First-principles data

compound	case	functional	remark	quadrupole coupling C_Q of ⁶⁷Zn [MHz]
amorphous Ga-Zn oxide (Ga:Zn = 2:1)	Zn atom (bonded to 4 O; 3.98 Å from the defect) at an O vacancy holding one H (charge +1; as H on metal; the missing O was bonded to 2 Ga and 2 Zn; nearest metals Ga at 1.8 Å, Zn at 2.1 Å, Ga at 2.4 Å, Zn at 2.6 Å and Ga at 3.4 Å)	HSE06 on r2SCAN geometries	such values missed their lab check; a learned potential made the glass	-7.4